Computed values

compound  symmetry  method  remark  result  measured
InGaS3  Cmc21  r2SCAN+rVV10  -  effective hole mass m_h* along the direction of largest mass 2.56 m0; splitting between the top two valence bands at the VBM 0.51 eV; minimum CB to CB+1 separation ΔE_min around the CBM 0.52 eV; smallest energy separation to the next band among states near the valence band maximum 0.02 eV; mean in-plane effective mass of holes m_h* 1.56 m0  -
Hg2GeSe4  I-42m  r2SCAN+rVV10  -  effective hole mass m_h* along the direction of largest mass 0.78 m0; splitting between the top two valence bands at the VBM 0.00 eV; minimum CB to CB+1 separation ΔE_min around the CBM 1.51 eV; smallest energy separation to the next band among states near the valence band maximum 0.00 eV  -
MoTe4Br  P-1  r²SCAN  -  effective hole mass m_h* along the direction of largest mass 1.78 m0; splitting between the top two valence bands at the VBM 0.31 eV; minimum CB to CB+1 separation ΔE_min around the CBM 0.29 eV; smallest energy separation to the next band among states near the valence band maximum 0.17 eV; r²SCAN mean in-plane hole mass 0.93 m0  -
ordered Sn0.5Si0.5O2  I41/amd  r²SCAN  -  effective hole mass m_h* along the direction of largest mass 5.89 m0; splitting between the top two valence bands at the VBM 0.34 eV; minimum CB to CB+1 separation ΔE_min around the CBM 1.94 eV; smallest energy separation to the next band among states near the valence band maximum 0.26 eV  -
TlGeIBr2  Cm  r2SCAN+rVV10  -  effective hole mass m_h* along the direction of largest mass 0.17 m0; splitting between the top two valence bands at the VBM 1.89 eV; minimum CB to CB+1 separation ΔE_min around the CBM 0.28 eV; smallest energy separation to the next band among states near the valence band maximum 1.80 eV; energy separation between the CBM and the opposite-spin conduction band edge 0.00 eV; depth of the highest opposite-spin valence state below the valence band maximum 0.00 eV  -
Li3PbSb3Te7  R3  r2SCAN+rVV10  -  effective hole mass m_h* along the direction of largest mass 0.46 m0; splitting between the top two valence bands at the VBM 0.55 eV; minimum CB to CB+1 separation ΔE_min around the CBM 0.12 eV; smallest energy separation to the next band among states near the valence band maximum 0.19 eV; electron Fermi surface complexity factor 19.4  -
Sr2MgO2Cl2  I4/mmm  r2SCAN+rVV10  or more  effective hole mass m_h* along the direction of largest mass 50 m0  -
6R-PbI2  -  r2SCAN+rVV10  -  effective hole mass m_h* along the direction of largest mass 1.299 m0; splitting between the top two valence bands at the VBM 0.82 eV; mean in-plane effective mass of holes m_h* 1.30 m0  -
SrIn2P2  P63/mmc  r2SCAN+rVV10  -  effective hole mass m_h* along the direction of largest mass 0.61 m0; splitting between the top two valence bands at the VBM 1.09 eV; minimum CB to CB+1 separation ΔE_min around the CBM 0.66 eV; smallest energy separation to the next band among states near the valence band maximum 0.98 eV; mean effective mass m* of the heavier charge carrier 0.19 m0; electron–hole directional contrast 5.1  -
α-SnS  Pnma  r²SCAN  -  effective hole mass m_h* along the direction of largest mass 2.18 m0; splitting between the top two valence bands at the VBM 0.36 eV; minimum CB to CB+1 separation ΔE_min around the CBM 0.64 eV; smallest energy separation to the next band among states near the valence band maximum 0.00 eV; average in-plane electron effective mass (r2SCAN) 0.19 m0  hole mass = 0.95 m_e (orthorhombic, density-of-states)
RuPSe  P21/c  r²SCAN  -  effective hole mass m_h* along the direction of largest mass 2.04 m0; splitting between the top two valence bands at the VBM 0.73 eV; minimum CB to CB+1 separation ΔE_min around the CBM 0.22 eV; smallest energy separation to the next band among states near the valence band maximum 0.67 eV; mean effective mass m* of the heavier charge carrier 1.29 m0  -
BeGa2O4  P21/m  r²SCAN  -  effective hole mass m_h* along the direction of largest mass 14.47 m0; splitting between the top two valence bands at the VBM 0.35 eV; minimum CB to CB+1 separation ΔE_min around the CBM 2.04 eV; smallest energy separation to the next band among states near the valence band maximum 0.15 eV  -